Calculated properties

compound & symmetry & system & method & remark & result \\
\hline
TiSi & Pnma & interstitial S, under 1 bar each of H2S and H2, if no compound forms & PBEsol on rescaled r2SCAN geometries & not checked against measurements & common logarithm of the equilibrium S-to-host atom ratio in solid solution at 100 °C -39.7; common logarithm of the equilibrium S-to-host atom ratio in solid solution at 400 °C -23.3; common logarithm of the equilibrium S-to-host atom ratio in solid solution at 800 °C -15.7 \\
reaction SiH4* + F* → SiH3* + HF* on Si-terminated PtSi(011) (axes b < a < c) precovered with 5.1 F per nm² & - & 1.58 nm² of surface per periodic cell & rev-vdW-DF2 & the barrier may be too high, as the path starts above the reactants' lowest state & TS Si···H distance (bond cleavage) 2.21 Å; hydrogen-fluorine distance in the activated complex (bond being formed) 1.75 Å; magnitude of the imaginary vibrational wavenumber at the saddle point, slab kept rigid 156 cm⁻¹; transition-state net Bader charge of the adsorbate -0.03 e; ΔE_ZPE‡ for the forward reaction -0.05 eV \\
amorphous In-Ga-Zn oxide (In:Ga:Zn = 2:3:1) & - & In atom (bonded to 5 O and 1 H; to 6 O without the defect; 2.16 Å from the defect) at interstitial H (charge -1; as H on metal; nearest metals Ga at 1.7 Å, In at 2.2 Å, Ga at 2.8 Å, Zn at 2.9 Å and In at 3.0 Å) & LAK on r2SCAN geometries & such values missed their lab check, which had only other elements; a learned potential made the glass; usually not the lowest form at this charge; includes a lasting rearrangement of the glass & nuclear quadrupole interaction constant C_Q(¹¹⁵In) 105 MHz \\
amorphous oxide of In and Zn in the atomic ratio 2:1 & - & random atom, defects: none & r2SCAN ΔSCF & not checked against measurements; a learned potential made the glass & Zn 2p core-level binding energy shift relative to the Zn average in the defect-free film (maximum over 16 sites) 0.52 eV; Zn 2p binding energy shift scatter (1σ, 16 sites) 0.29 eV; Zn 2p XPS binding-energy shift from the element's average in the defect-free film (mean over the 13 sites 4-fold coordinated by O) -0.02 eV; Zn 2p XPS binding-energy shift from the element's average in the defect-free film (mean over the 3 sites 5-fold coordinated by O) -0.17 eV \\
nitrided SiO2 on the polar faces of 4H-SiC & - & C atom (bonded to 4 Si at 1.86 to 2.00 Å; 2.8 Å from the defect's centre; 1.3 Å into the 4H-SiC from the interface at the Si face (0001) of 4H-SiC) at interstitial H (charge -1; 1.5 Å into the amorphous SiO2 from the interface at the Si face (0001) of 4H-SiC) in a stack & r2SCAN ΔSCF on HSE06 geometries & atoms' shifts narrowly missed their lab check; one small model of the interface; includes a wider rearrangement of the stack; atoms move off their sites & C 1s BE shift (reference: mean peak position inside defect-free 4H-SiC) -0.80 eV \\
initially bare α-MoO3(010), after replacing 3.1 O per nm² by S & - & reaction O(surface) + H2S(g) → S(surface) + H2O(g), simulation cell with a 1.29 nm² cross-section parallel to the surface & rev-vdW-DF2//r2SCAN+rVV10 & not checked against measurements; the slab may be too thin & mean reaction energy between zero coverage and this coverage -0.15 eV; avg. reaction energy, initial coverage 1.5 nm⁻², final coverage as stated -0.15 eV \\
β-phase Si3N4(0001) with surface group densities of 6.0 nm⁻² (NH2) and 6.0 nm⁻² (NH) & - & reaction N-Zr(NMe2)3* + NH3 → N-Zr(NH2)(NMe2)2* + HNMe2 (co-reactant's ligand exchange; following N-H* + Zr(NMe2)4 → N-Zr(NMe2)3* + HNMe2; the grafted Zr is bonded to one NH and one NH2 of the surface), cell cross-section 1.50 nm² parallel to the surface & transition-state theory on RPBE//r2SCAN+rVV10 & r2SCAN+rVV10 missed its lab check on barriers & log10 of the surface reaction rate constant in s⁻¹, starting from the adsorbed state, at 300 °C 2.2; log10 of the surface reaction rate constant in s⁻¹, starting from the adsorbed state, at 400 °C 3.6 \\
amorphous In-Ga-Zn-O (In:Ga:Zn = 1:3:6) & - & 12 O atoms (those within 4 Å of the defect) at an O vacancy holding one H (charge +1; as H on metal; the missing O was bonded to 1 Ga and 3 Zn; nearest metals Zn at 1.7 Å, Zn at 2.1 Å, Ga at 2.7 Å, Zn at 2.7 Å and Ga at 3.5 Å) & r2SCAN & not checked against measurements; a learned potential made the glass; without the cell's charged background, about 0.2 eV higher per unit of positive charge & average initial-state O 1s core-level binding energy shift relative to the same atoms in the defect-free structure 0.03 eV \\
individual Ge atom on the (111) surface of Cu & - & - & r2SCAN+rVV10 & - & shortest distance to an Cu atom at the most stable adsorption site 2.37 Å; elevation above the unadsorbed surface's outermost atom at the energetically lowest site 1.84 Å; Bader charge at the most stable site 0.18 e; adatom local spin magnetic moment, magnitude, by Hirshfeld analysis at the energetically most favourable site 0.00 Bohr magnetons; hcp-site energy referenced to the fcc site 0.049 eV \\
hexagonal GaN & - & K at the Ga position (K_Ga), M_tot = 1 μ_B at q = +1, M_tot = 2 μ_B at q = 0 & DD-r2SCAN & the spin is unsure; may be a broken-symmetry spin state; the carrier's state changes on the way, so the curve is extrapolated; from an extrapolated curve; such barriers missed their lab check, and real ones can be far lower & E_b,n (classical, CC diagram, q = +1 before capture) 1.63 eV \\
Co & Fm-3m, no. 225 & C adatom on the (111) surface, unreconstructed stepped (332), B-step geometry (close-packed, triangular microfacet), terraces of 11.3 Å, C adsorbed at the step at one per 7.3 Å, bonded Co: 1 at the step foot, 2 on the terrace, 2 at the step edge & r2SCAN+rVV10 on rescaled PBEsol geometries & - & C magnetic moment 0.1 Bohr magnetons \\
PSG with a 1:8 P:Si atomic ratio (modeled as Si32P4O74) & - & reaction P=O + H2 → P(H)-OH of one molecule with one P=O bond, for one 1.46 Å P=O bond chosen for a low-energy transition state, attacked P bonded to 4 O, double-bonded O to 1 P & r2SCAN+rVV10 & not checked against measurements; the glass is a bond-switching model & initial-state energy (molecule next to the bond) referenced to the free gas and the bare glass -0.04 eV \\
HfSiO4 & I41/amd, no. 141 & complex formed by Y at the Hf position and Ti at the Hf position (Y_Hf–Ti_Hf), charge 0, spin 1/2, about C1 symmetry, nucleus: Y with 8 O at 2.20 to 2.43 Å, part of the defect, 2.33 Å from the atom with the most spin & DD-PBE0 on HSE06 geometries & the isotropic part lacks core polarization & ⁸⁹Y isotropic hyperfine coupling constant 1.26 MHz; axial component b of the ⁸⁹Y hyperfine tensor (where A∥ = a + 2b) -0.49 MHz \\
amorphous In-Ga oxide (In:Ga = 1:1) & - & O atom (bonded to 3 In at 2.05 to 2.12 Å), defect-free, quenched sample 5 & HSE06 on r2SCAN geometries & such values missed their lab check; a learned potential made the glass & ¹⁷O quadrupole coupling constant (C_Q) 4.82 MHz \\
the aqueous cleavage of the Ge-H bond of GeH(SiH3)2-H (a cluster model of SiGe) by water (helped by NH3) & - & 3 further explicit waters, etchant at 1 mol/L, direct path with no adduct & PBE0-D3(BJ)/SMD//B3LYP-D4 & this method missed its lab check; the change with temperature is unreliable; ωB97M-V's barriers for Ge and SiGe are far above those from measured etch rates & log10 of the Eyring rate constant per bond (s⁻¹) at 80 °C and 1 M etchant -8.5 \\
bilayer of GaSe-type Ga2SSe (Se-Ga-Ga-S from the bottom) on GaSe in AbbA CaaC stacking & - & stacking order: bottom → top, anions: uppercase, in-plane lattices: strained to match & optB86b-vdW & not checked against measurements; sensitive to the choice of valence shells & relative energy with respect to AbbA BccB stacking -0.38 meV per unit cell; perpendicular distance between facing atomic planes of neighbouring layers 3.232 Å \\
substitutional Ag on the Nb site in amorphous Ni60Nb40 & - & averaged over sites & PBEsol on r2SCAN geometries & not checked against measurements; a learned potential made the glass; only 2 sites gave a value & substitution energy relative to bulk Ag and bulk Nb 0.80 eV \\
Al3O3N in non-crystalline form & - & one triplet O2 molecule, energetically preferred site in one glass model, centered 2.15 Å from the nearest atom of the unperturbed network, closest approach O–Al at 1.95 Å & PBE0-D3(BJ) on r2SCAN+rVV10 geometries & not checked against measurements; a learned potential made the glass; bonds of the glass change; the search can miss sites where the gas takes an electron or reacts; the gas is partly an ion, which semilocal DFT favours; some of the gas's spin passes to the glass & insertion energy (from the gas phase, negative when bound) 1.40 eV \\
Mo & Im-3m, no. 229 & decohesion at a (100) layer of arsenic atoms substituting for molybdenum, Γ_As = 2.52 nm⁻² (1 per 4 primitive 2D cells), cell charge q = 0, cleaved between atomic planes spaced by 1.58 Å & r2SCAN & not checked against measurements; r2SCAN probably overstates the clean faces' magnetism & relaxed W_sep (total for the two surfaces) 5.78 J/m² \\
reactant complex of the gas-phase protolysis Al(CH3CH(CH3)O)(CH3)2 + N2H4 → Al(CH3CH(CH3)O)(NH2NH)(CH3) + CH4 & - & in the singlet electronic state & r2SCAN-D4//ωB97X-D3(BJ) & not checked against measurements & 298 K enthalpy referenced to the isolated reactants -112.5 kJ mol⁻¹ \\
additional phosphorus atom in the amorphous Ti35Al15N50 matrix & - & starting positions at the largest voids, after relaxation, mean over sites & RPBE on r2SCAN geometries & the same calculation in r2SCAN missed its lab check; a learned potential made the glass; other atoms move most in some hops; some hops don't start from their lowest state; single hops understate the barrier to diffusion & energy barrier of the most facile single hop 1.37 eV; solution energy at the saddle point of the lowest-barrier hop, relative to bulk P 1.50 eV \\
bare (010)-oriented β-Ga2O3 surface & - & N atom (bonded to 2 H and C, and to Ga of the surface; donating an H bond to O) of intact adsorbed aniline, surface coverage 0.73 nm⁻² & r2SCAN on r2SCAN+rVV10 geometries & the surface is metastable, as it has a lower form & ground-state Bader charge of N -1.32 e; final-state partial charge on N from Bader analysis, including the charge of the core hole -1.27 e; extra electrons in the adsorbate's Bader volumes with the core hole relative to the ground state (overestimate of charge transfer) 0.27 \\
bond scission of adsorbed CH3CH2CH3 that gives CH3CH2CH2* and H* on iridium (100) & - & - & optB88-vdW//rev-vdW-DF2 & the same calculation in rev-vdW-DF2 missed its lab check & barrier height from the adsorbed reactant to the transition state 0.47 eV; transition-state energy relative to the gas-phase reactant -0.05 eV \\
OH-terminated amorphous InGaZnO4 (6.9 OH nm⁻²) & - & band of the rock of CH3 bonded to C (mixed with the rock of CH2 bonded to C and O; the highest in wavenumber of 3 such; 3 modes per cell) at the reacting site after the step O-H* + Si(OEt)4 → O-Si(OEt)3* + EtOH, cell covering 1.2 square nanometres & rev-vdW-DF2 & not checked against measurements; one small patch, and a learned potential made the glass; the product may have lower forms & infrared intensity I_⊥ (per cell, field perpendicular to the surface plane) 6.0 km/mol \\
ZrSi2 & Cmcm, no. 63 & unsupported Ø 0.93 nm nanowire with [001] axial orientation, made, 15 atoms per unit cell, composition Zr5Si10 & RPBE on rescaled r2SCAN geometries & partly reconstructed from the ideal cut & max. site magnetic moment 0.33 Bohr magnetons; min. on-site moment μ_min (negative if antiparallel to μ_max) -0.01 Bohr magnetons; net magnetic moment per 15-atom cell (sum of atomic moments) 0.37 Bohr magnetons \\
cyclo[CH2CH2CH2CHCHCH] adsorbed on Si/Ti-terminated C54-TiSi2(131) (axes a < b < c) & - & - & optB88-vdW//rev-vdW-DF2 & the same calculation in rev-vdW-DF2 missed its lab check & formation energy with CH4(g) and H2(g) as reference states 4.34 eV \\
amorphous oxide of In and Ga in the atomic ratio 1:5 & - & Ga atom (bonded to 5 O at 1.91 to 2.00 Å), defect-free quenched configuration #6 & r2SCAN & such values missed their lab check; a learned potential made the glass & ⁷¹Ga quadrupolar coupling constant C_Q 14.6 MHz; asymmetry parameter of the nuclear quadrupole interaction 0.87 \\
bare InAs(110) & - & C atom (in C2H6Al; bonded to 3 H and Al; C-Al 1.98 Å) of the adsorbed product of the step AlMe3 → AlMe2* + Me*, coverage 0.64 per nm² & r2SCAN+rVV10 & the product may have lower forms & smallest bonded C–H distance 1.09 Å; distance from C to its farthest bonded H neighbor 1.10 Å; height h above the top non-H atom of the adsorbate-free slab 1.4 Å \\
2H-WSe2 & P63/mmc, no. 194 & complex formed by H in an interstitial position and Ta at the W position (H_i–Ta_W), 2H polytype, at the measured lattice, charge 0, C2v symmetry, local vibrational mode: the 3rd highest of 3 & r2SCAN & - & H→D isotope shift of the defect's harmonic vibrational frequency -236.8 cm⁻¹; harmonic frequency ratio r = ω(H)/ω(D) for deuterium substitution of the defect's hydrogen 1.408 \\
CO on chlorinated α-Al2O3(0001) (5.1 nm⁻² terminal Cl, 5.1 nm⁻² bridging OH) & - & molecularly adsorbed at 0.73 per nm² & HSE06-D3//r2SCAN+rVV10 & not checked against measurements & ΔE_ads (negative means binding) -0.27 eV \\
layered hexagonal GaN alloyed with Ca and Zr (16.7% and 16.7% of the cation sublattice, respectively), flat layers imposed & - & lattice-matched in plane to wurtzite (0001), biaxially strained by 0%, one SQS supercell (Ga32Ca8Zr8N48) & r2SCAN+rVV10 & not checked against measurements & energy relative to the wz film 323.0 meV per formula unit \\
interstitial O near the a-La2O3/a-SiO2 interface & - & 5.3 Å from interface 1 in a-La2O3, coordinated by 3 La and 1 O in the +2 charge state and by 4 La in the -2 charge state & TASK & one site in one model; a metastable level in HSE06; includes a wider rearrangement of the stack; the same calculation in HSE06 missed its lab check & Fermi level above the amorphous La2O3 VBM at which charge states 0 and -1 have equal formation energy 1.07 eV \\